Crystal; Space group; System; observed; Method; Remark; Theoretical band gap [eV]
Rb3KH4; #65; -; -; DFT-LDA; -; 2.18
Cu3Au-type PtCu3; -; -; band gap = 0 eV (ordered L1_2, metallic, no gap); HSE12; -; 0.00
Sc2CdGa; Immm; -; -; HSE; -; 0.00
Mg3SeO2; #36; -; -; BLYP; -; 2.68
TaMnIrAl; #216; +0.75% uniaxial strain along [111]; -; r2SCAN50; -; 3.51
WVIr2; #123; -; -; GGA-PBEsol; -; 0.00
NbCo2Ti; #225; -; -; DFT-LDA; -; 0.00
Ca2Fe3CoSi4; C222; -; -; r²SCAN; doubtful; 0.00
Zr2VWCo2Si4; #21; -; -; r²SCAN; -; 0.00
CaPtAuIn; #160; on the lattice of SrPtAuIn; -; r2SCAN-L; -; 0.00
Ag2PtCuAl2; C2; on the lattice of Ir2PtCuAl2; -; r2SCAN+rVV10; -; 0.00
discandium carbide (Sc2C); #166; -; -; GGA-PBEsol; -; 0.00
Ti3Au2NiGaAl2; #38; on the lattice of Ti3Rh2NiGaAl2; -; r2SCAN+rVV10; -; 0.00
tin telluride (SnTe); #62; -; SnTe (NaCl type, Fm-3m): band gap = 0.18 eV (300 K); HSE; -; 0.50
In3AlAs2Sb2; Pmm2; +3% uniaxial strain along [010], other dimensions held; -; r2SCAN0; -; 1.15
Sc6In4GaSn; I4/mmm; -; -; r2SCAN+D3(BJ)-ATM+SOC; -; 0.00
NiSi2; Fm-3m; -; -; WC; -; 0.00
Ga5N2Sb3; Imm2; -; -; HSE; -; 0.00
NbPdAl; #194; on the lattice of NbPdGa; -; HSE; -; 0.00
Pt3Cu2Ge; #65; -; -; HSEsol; -; 0.00
Mg3ZnSe4; Amm2; +2% biaxial strain in the (010) plane; -; HSE; -; 2.97
Mn2Ge; #194; +0.5% biaxial strain in the (0001) plane; -; WC; -; 0.00
SrAs2Se3S; #1; -; -; GW (G₀W₀@HSE06); -; 2.29
ZrTaSnS6; #156; at 3 GPa; -; HSE06+D3(BJ); -; 0.00
SrClI; #62; -; -; HSE; -; 4.80
TiNbRu3Ga; #38; -1.5% uniaxial strain along [001]; -; HSEsol; -; 0.00
Ti2Ni; #139; -1.2% biaxial strain in the (001) plane; -; GGA-PBEsol; -; 0.00
selenium dioxide (SeO2); #26; +3% uniaxial strain along [010], other dimensions held; -; rVV10; -; 3.36
RuAl5; #47; -; -; r2SCAN+SOC; -; 0.00
wurtzite magnesium telluride; #186; -; band gap = 3.49 eV (β, wurtzite, direct); DD-RSH-CAM; -; 3.67
V2CN; Amm2; -; -; SOGGA; -; 0.00
CuZnAl4; #141; -; -; GGA-PBEsol; -; 0.00